DFT results

ZrWTe8 (space group P422), in the TiWTe8 lattice / HSE06 hybrid DFT / calculated band gap Eg: 0.0 eV